DFT results

Rh7Ca4As6 [Im-3m, cubic] was studied in r²SCAN, where its bulk modulus equals 122 GPa.